Computed values

tetragonal dizirconium silicide (#140), (001) in-plane biaxial strain of -0.8% | DFT-PBEsol | frequency of the lowest Γ-point optical mode (negative values denote imaginary frequencies) 148.9 cm⁻¹
rhombohedral B$_{4}$PSb$_{3}$ (#160) | DFT-PBEsol | heat of formation 0.27 eV/atom
hexagonal tantalum monocarbide (#189) | r2SCAN+D3(BJ) | computed band gap 0.00 eV
NaTaN2 (R-3m), at 10 GPa | DFT (LDA) | computed band gap 1.15 eV